At the r²SCAN+U and HSE06 level, Ba2FeGe2O7 (P-421m) (remark: signs depend on the cell's orientation) shows a piezoelectric constant d14 of 4.2 pC/N and a piezoelectric constant d36 of -1.8 pC/N.
At the DFT (r2SCAN) level, monoclinic O5Te2 (P2_1) (remark: signs depend on the cell's orientation) shows a piezoelectric constant d34 of 31.2 pC/N and a piezoelectric constant d36 of 2.9 pC/N.
According to DFT (r2SCAN), tetragonal La2Mo3O12 (P-42_1m) (remark: signs depend on the cell's orientation) has a piezoelectric constant d14 of 6.7 pC/N and a piezoelectric constant d36 of 0.1 pC/N.
According to DFT (r2SCAN), orthorhombic BMgO4Sc (Pmc2_1) (remark: signs depend on the cell's orientation) has a piezoelectric constant d15 of -3.4 pC/N, a piezoelectric constant d24 of 3.4 pC/N, a piezoelectric constant d31 of -1.1 pC/N, a piezoelectric constant d32 of 1.8 pC/N and a piezoelectric constant d33 of -1.0 pC/N.